Computed values

Compound  Space group  Case  Theory  Result
Ga₂Al₄N₅P  P3m1  (11-20)-plane biaxial strain: +2.25%, cell clamped out of plane  PBEsol  lowest optical phonon at the zone centre (negative if imaginary) 71.04 cm⁻¹
SrGeSeO6  P312  -  SevenNet-l3i5 (machine-learned potential)  lowest optical phonon at the zone centre (negative if imaginary) 115.9 cm⁻¹
NaK₃ZrSe₄ (sodium potassium zirconium selenide)  P-43m  constrained to the NaAg₃ZrSe₄ lattice  r²SCAN  lowest optical phonon at the zone centre (negative if imaginary) -109.9 cm⁻¹; mean electronic relative permittivity 4.058; long-wavelength refractive index (mean over directions) 2.014; birefringence (extraordinary less ordinary index) 0.000
Ca₃Se₂Te  P-3m1  under 3 GPa  r²SCAN  lowest optical phonon at the zone centre (negative if imaginary) 91.29 cm⁻¹; mean lattice thermal conductivity at 300 K 9.753 W/(m K); lattice thermal conductivity across the c axis at 300 K 9.582 W/(m K); lattice thermal conductivity along the c axis at 300 K 10.09 W/(m K); mean lattice thermal conductivity at 300 K with a single isotope of each element 10.33 W/(m K)
CdInGaSe₂Te₂  C2  under uniaxial strain of -1.2% in the [001] direction  r²SCAN  lowest optical phonon at the zone centre (negative if imaginary) 49.16 cm⁻¹; mean electronic relative permittivity 7.401; long-wavelength refractive index (mean over directions) 2.720
Heusler Co₂MnGa  Fm-3m  under uniaxial strain of +1.5% in the [111] direction  r²SCAN  lowest optical phonon at the zone centre (negative if imaginary) 215.2 cm⁻¹
VReP₂ (vanadium rhenium phosphide)  P-3m1  -  HSE06  lowest optical phonon at the zone centre (negative if imaginary) 170.8 cm⁻¹
MoSeTe  P6₃mc  -  rVV10  lowest optical phonon at the zone centre (negative if imaginary) 23.68 cm⁻¹
NbReMo₂Se₈ (niobium rhenium molybdenum selenide)  Pmm2  biaxially strained by +1.5% in the (010) plane  rVV10  lowest optical phonon at the zone centre (negative if imaginary) 22.77 cm⁻¹
wurtzite-derived Mg₂SbN₃  Cmc2₁  -  r²SCAN  lowest optical phonon at the zone centre (negative if imaginary) 139.4 cm⁻¹; mean lattice thermal conductivity at 300 K 39.74 W/(m K); mean lattice thermal conductivity at 300 K with a single isotope of each element 41.24 W/(m K)
Ba₂CaSe₃ (barium calcium selenide)  P-3m1  -  PET-OMat-S (machine-learned potential)  lowest optical phonon at the zone centre (negative if imaginary) 59.71 cm⁻¹; mean lattice thermal conductivity at 300 K 2.837 W/(m K); lattice thermal conductivity across the c axis at 300 K 2.974 W/(m K); lattice thermal conductivity along the c axis at 300 K 2.562 W/(m K); mean lattice thermal conductivity at 300 K with a single isotope of each element 2.882 W/(m K)
intermetallic BaMgIn₃  I-4m2  biaxially strained by +1% in the (001) plane  PBEsol  lowest optical phonon at the zone centre (negative if imaginary) 42.91 cm⁻¹